formula  space group  case  theory  result
α-tristrontium phosphate  R$\bar{3}$m  gap: HSE06, wavelength: 589, thickness: 500  r²SCAN with independent particles and HSE06's gap  spread of the onset of absorption between polarisations 0.16 eV; absorption coefficient at 589 nm 0.00 per μm; limiting solar efficiency of a film 500 nm thick 0.0 %; electronic permittivity by independent particles 2.91; Abbe number 73.9
Hf$_3$CuN  Cmcm  -  DFT (r2SCAN)  volume 15.8 Å³ per atom